Calculations on bismuth on the tellurium site ($\mathrm{Bi_{Te}}$) (site 1 of 2) in W$_{3}$S$_{4}$Te$_{2}$ in Cm, no. 8 (1 in 6) with optB88-vdW (remark: doubtful: it includes the strain energy of another functional's geometry) yield a substitutional energy of 1.42 eV.

Calculations on arsenic on the germanium site ($\mathrm{As_{Ge}}$) in Sn$_{2}$Fe$_{3}$Ge in P6/mmm, no. 191 (1 in 6) with SCAN+rVV10 (remark: not the ground state; doubtful: it includes the strain energy of another functional's geometry) yield a substitutional energy of 0.00 eV.

With HSE06, we obtain for Br substituting for O (next to 1 Cu) in Sr2CuO3 in Immm (1 in 15) (remark: doubtful: the run may have ended in a false, metastable or unconverged electronic or spin state) a substitutional energy of 2.37 eV.

With r2SCAN+rVV10+SOC, we obtain for gallium on the arsenic site ($\mathrm{Ga_{As}}$) in Pd$_{5}$ScAs in P4/mmm, no. 123 (1 in 4) a substitutional energy of -0.43 eV.

With r2SCAN+rVV10, we obtain for lithium on the zinc site ($\mathrm{Li_{Zn}}$) in Zn$_{3}$PbS$_{4}$ in P$\bar{4}$3m, no. 215 (1 in 12) a substitutional energy of -1.01 eV.

Calculations on hafnium on the scandium site ($\mathrm{Hf_{Sc}}$) in Al$_{3}$MoSc$_{2}$ in R$\bar{3}$m, no. 166 (1 in 16) with r2SCAN+D3(BJ)-ATM yield a substitutional energy of 0.03 eV.

With r2SCAN, we obtain for titanium on the gallium site ($\mathrm{Ti_{Ga}}$) (site 2 of 4) in Ga$_{4}$CdP$_{4}$S in Cm, no. 8 (1 in 12) a substitutional energy of 0.35 eV.

With r2SCAN, we obtain for lead on the nickel site ($\mathrm{Pb_{Ni}}$) in Ni$_{2}$ZrSi$_{2}$ in I4/mmm, no. 139 (1 in 10) a substitutional energy of 4.82 eV.

With r2SCAN+rVV10, we obtain for carbon on the nitrogen site ($\mathrm{C_{N}}$) in Co$_{8}$N in Fm$\bar{3}$m, no. 225 (1 in 4) (remark: doubtful: it includes the strain energy of another functional's geometry) a substitutional energy of 0.61 eV.

Calculations on bromine on the chlorine site ($\mathrm{Br_{Cl}}$) in ordered Ba$_{2}$AsCl$_{0.5}$I$_{0.5}$ in P2/m, no. 10 (1 in 4) with PBEsol yield a substitutional energy of 0.16 eV.

With r2SCAN, we obtain for lead on the magnesium site ($\mathrm{Pb_{Mg}}$) in magnesium aluminum oxide spinel in Fd$\bar{3}$m, no. 227 (1 in 8) (remark: doubtful: two programs disagree under PBEsol) a substitutional energy of 6.70 eV.

Calculations on chromium on the nickel site ($\mathrm{Cr_{Ni}}$) (4-fold site) in Ni$_{3}$S$_{4}$ (trinickel tetrasulfide) in I4$_{1}$/amd, no. 141 (1 in 12) with r2SCAN yield a substitutional energy of 0.30 eV.

Calculations on copper on the iridium site ($\mathrm{Cu_{Ir}}$) in A15 IrNb$_{3}$ (1 in 8) with r2SCAN+rVV10 yield a substitutional energy of 2.29 eV.

Calculations on Ir substituting for V in scheelite-type LuVO4 in I41/a (1 in 4) with r2SCAN yield a substitutional energy of 8.07 eV.

With r2SCAN+D4, we obtain for lutetium on the barium site ($\mathrm{Lu_{Ba}}$) in BaZnP$_{2}$O$_{7}$ (barium zinc pyrophosphate) in P$\bar{1}$, no. 2 (1 in 4) (remark: doubtful: it includes the strain energy of another functional's geometry) a substitutional energy of 2.58 eV.

With MACE-MPA-0 (machine-learned potential), we obtain for nickel on the platinum site ($\mathrm{Ni_{Pt}}$) (site 1 of 2) in Al$_{16}$Pt$_{7}$Ti$_{6}$ in Fm$\bar{3}$m, no. 225 (1 in 7) a substitutional energy of 1.02 eV.